Computed values

HSE06@PBE gives KLaSn2O6 (P4/mmm, no. 123) a calculated bandgap of 3.16 eV.